Simulation summary

crystal  system  method  remark  ¹⁷O quadrupole coupling C_Q (eQV_zz/h) [MHz]
a-GaZnO (Ga:Zn = 1:5)  O atom (bonded to 4 Zn; 3.73 Å from the defect) at interstitial H (charge -1; as H on metal; nearest metals Zn at 1.6 Å, Zn at 2.7 Å, Zn at 2.8 Å, Zn at 3.0 Å and Zn at 3.2 Å)  LAK on r²SCAN geometries  such values missed their lab check; a learned potential made the glass; usually not the lowest form at this charge; includes a lasting rearrangement of the glass  -0.84